Within RPBE//rev-vdW-DF2, the surface reaction CH3OH_ads → CH3_ads + OH_ads on Ir(111) with a Cl precoverage of 7.8 × 10¹⁴ atoms/cm² (periodic surface cell of 1.03 square nanometres) (remark: the layer rearranges into a higher form than its reference, and a lower one may exist; the search may have missed a lower arrangement of the layer; a lower path, on which other bonds change too, may exist) is found to have a reverse activation barrier from the separately adsorbed products of 2.03 eV.
An O atom (neighbours In at 2.05 Å (which has 6 O), In at 2.05 Å (5 O), In at 2.15 Å (6 O)) in amorphous In2O3 (non-defective cell, melt-quench realization 6, spectrum broadened by 1 eV, photon energies calibrated using the experimental ZnO peak) was studied in r2SCAN with half a core hole (remark: not checked against measurements; a learned potential made the glass), where its peak cross-section of the O K-edge absorption (1st of 3 peaks) equals 0.96 Mb, its peak cross-section of the O K-edge absorption (2nd of 3 peaks) equals 1.01 Mb and its peak cross-section of the O K-edge absorption (3rd of 3 peaks) equals 0.98 Mb.
Within ωB97X-D3(BJ), the gas-phase reaction HfCpCl3 + SiF(OSiH3)3 → HfCpCl2F + SiCl(OSiH3)3 (second reactant: a molecular model of a fluoride; surface modeled: silica) is found to have a reaction entropy at 298 K and 1 bar of 6.7 J/(mol K).
P on N's site next to interstitial H in wurtzite GaN (P63mc) (net spin 1 μB at charge 0 and 0 μB at charge -1, in a metastable form at charge -1) was studied in HSE06 + one-dimensional multiphonon theory (remark: one charge is never the lowest (negative U); such values missed their lab check badly, and real capture can be far faster), where its direct multiphonon capture cross-section at 300 K (electron capture at charge 0) equals 3.2e-15 cm², its direct multiphonon capture cross-section at 150 K (electron capture at charge 0) equals 2.7e-15 cm², its direct multiphonon capture cross-section at 450 K (electron capture at charge 0) equals 3.5e-15 cm², its direct multiphonon capture coefficient at 300 K (electron capture at charge 0) equals 8.3e-08 cm³/s and its activation energy of the capture cross-section near 300 K (electron capture at charge 0) equals 0.01 eV.
the Cl_O defect in amorphous InGaZnO4 with a low mass density of 5.24 g cm⁻³ (O site, d(O–Ga) = 1.86, 1.90 Å and d(O–Zn) = 2.03, 2.27 Å in the defect-free cell, E_F = E_CBM, chemical potentials from ½Cl2 and ½O2) was studied in HISS (remark: a learned potential made the glass; not checked against measurements; one site in one model; it settled at another place or with other bonds; includes a lasting rearrangement of the glass), where its formation energy (charge +1) equals 2.03 eV.
the gas-phase dissociative electron attachment e⁻ + Hf(OMe)3(OSiMe3) → Hf(OMe)2(OSiMe3) + OCH3⁻ was studied in PBE0-D3(BJ)//ωB97X-D3(BJ) (remark: not checked against measurements), where its thermochemical threshold energy at 0 K equals 3.56 eV.
A surface N atom (bonded to 4 Si; 1.9 Å below the adsorbate-free surface's top heavy atom; one of 2 alike) beside reacted AlCl3 (split into AlCl (on N) and 2 × Cl (on Si)) on bare (10-10) face of beta-Si3N4 (adsorbed at a surface density of 0.76 × 10¹⁴ per cm²) was studied in r2SCAN ΔSCF on r2SCAN+rVV10 geometries (remark: its lab check passed, but had no case like this; other products may be lower), where its core-level N 1s binding energy (from the vacuum level of the adsorbate-free surface, calibrated to one measured line) equals 403.90 eV, its core-level N 1s binding-energy shift (relative to the substrate's own line) equals 0.39 eV, its initial-state part of the N 1s shift (relative to the substrate's own line) equals 0.81 eV and its final-state (screening) part of the N 1s shift (relative to the substrate's own line) equals -0.42 eV.
An I(As) center in cubic AsB (F-43m) (chemical potentials referenced to the elemental phases) was studied in r2SCAN with HSE06 band edges (remark: not checked against measurements), where its formation energy with Fermi level in mid gap equals 5.76 eV and its most stable charge with Fermi level in mid gap equals 1 e.
Within HSE06 on r2SCAN+rVV10 geometries, antipolar orthorhombic Pbca ZrO2 with a magnesium cation fraction of 6.25% and a compensating oxygen-vacancy concentration of 3.12% of O sites (epitaxially strained to the (111) plane of the polar phase at 0% biaxial strain, in its own lowest-energy orientation, single Zr30Mg2O62 SQS) (remark: not checked against measurements) is found to have a highest filled level relative to the polar Pca21 film's (aligned at the anions) of -0.14 eV and a lowest empty level relative to the polar Pca21 film's (aligned at the anions) of -0.16 eV.
Within rev-vdW-DF2, MoBr4 on the (110) surface of molybdenum precovered with 3.6 C2H5 species per nm² (periodic surface cell of 1.12 square nanometres) (remark: this method missed its lab check on clean surfaces; an adsorbed state may be short-lived) is found to have an adsorption energy (negative if bound) of -4.92 eV.
Within B2GP-PLYP-D3(BJ)//ωB97X-D3(BJ), gaseous SiF2(NiPr2) (name: (diisopropylamido)difluorosilicon) (remark: not checked against measurements; the ion is at best metastable) is found to have an adiabatic ionization energy of 6.77 eV.
An O atom (bonded to 4 Zn; to 1 In and 3 Zn without the defect; 3.90 Å from the defect) at interstitial H (charge -1; as a hydroxyl; nearest metals Zn at 2.3 Å, Zn at 2.4 Å, Zn at 2.4 Å, In at 2.7 Å and Zn at 2.8 Å) in In-Zn-O in the amorphous phase (In:Zn at. ratio 1:3) was studied in r²SCAN (remark: such values missed their lab check; a learned potential made the glass; it may ionize in a larger cell; metals trap two of the electrons, and in HSE06 such forms are almost never as stable as charge +1; includes a lasting rearrangement of the glass), where its quadrupole coupling C_Q of ¹⁷O equals -1.30 MHz and its field-gradient asymmetry η equals 0.51.
Within HSE, the (C(O)–In(Hf)) defect complex in monoclinic HfO2 (P21/c) (charge 0, spin 1/2, on the O site with 3 Hf at a mean 2.08 Å, about C1 symmetry, nucleus: O with 2 Hf at 1.98 to 2.05 Å and 1 In at 2.16 Å, 2.78 Å from the atom with the most spin) is found to have a net p spin on the atom (in its PAW sphere) of 0.011 electrons.
Within r2SCAN on HSE06 geometries, a germanium atom occupying a silicon lattice site neighboring a vanadium atom occupying a silicon lattice site in 4H-CSi (4H polytype, charge 0, spin 1/2, on the hexagonal site of Si and the quasi-cubic site of Si, about Cs symmetry, nucleus: Si with 4 C at 1.86 to 1.90 Å, 3.15 Å from the atom with the most spin, mean of 2 alike) is found to have a net spin on the atom (in its Voronoi cell) of 0.009 electrons.
Within HSE06 ΔSCF on r2SCAN+rVV10 geometries, a surface O atom (bonded to H and 3 Al; 0.1 Å below the adsorbate-free surface's top heavy atom) beside the adsorbed product of the step H2 → H* + H* (H2 dissociates at a bond to H) on pristine (0001) facet of α-phase Al2O3 (adsorbed at a surface density of 0.73 × 10¹⁴ per cm²) (remark: the product may have lower forms) is found to have a core-level O 1s binding energy (from the vacuum level of the adsorbate-free surface, calibrated to one measured line) of 537.74 eV and a core-level O 1s binding-energy shift (relative to the substrate's own line) of 2.51 eV.
An O atom (bonded to 3 In and 1 Zn; 3.66 Å from the defect) at an O vacancy holding two H (charge 0; as two H on metals; the missing O was bonded to 1 In and 2 Zn; nearest metals Zn at 2.0 Å, In at 2.1 Å, Zn at 2.3 Å, In at 3.4 Å and In at 3.4 Å) in In-Zn-O in the amorphous phase (In:Zn at. ratio 2:1) was studied in r²SCAN (remark: such values missed their lab check; a learned potential made the glass), where its quadrupole coupling C_Q of ¹⁷O equals 2.98 MHz and its field-gradient asymmetry η equals 0.66.